Simulation summary

We ran DFT-r2SCAN on AlAs (F-43m) ((111)[-1-12] shear loading, all other σ_ij = 0) (remark: this method missed its lab check; in r2SCAN an instability sets in before the peak) and found that its ideal shear strength τ_max (first peak of true stress vs. strain) is 12.5 GPa and its ideal-strength-to-shear-modulus ratio is 0.344.

We ran RPBE on InN (P63mc) (wurtzite structure, in shear on (0001) along [2-1-10], other stresses relaxed) (remark: the same calculation in r2SCAN missed its lab check) and found that its ideal shear strength τ_max (first peak of true stress vs. strain) is 8.67 GPa.

When ordered S-for-Ge substitution (1 per 16 Ge sites) in Ge (Fd-3m) (cell formula Ge15S, SG F-43m, charge 0, shear plane (111), shear direction [11-2], other σ_ij = 0) is calculated with DFT-r2SCAN (remark: not checked against measurements; earlier instabilities weren't tested), the ideal shear strength τ_max (first peak of true stress vs. strain) is 4.23 GPa, the engineering shear strain γ at the ideal shear strength is 28 % and the relative change in theoretical shear strength compared with the undoped material is -31.7 %.

When ZrO2 (Pca21) (polar orthorhombic structure with a > c > b, (001) plane sheared in the [100] direction, all other stresses relaxed to zero) is calculated with DFT-r2SCAN (remark: this method missed its lab check; the functionals may not fail in the same way), the ideal shear strength τ_max (first peak of true stress vs. strain) is 4.50 GPa and the ideal-strength-to-shear-modulus ratio is 0.053.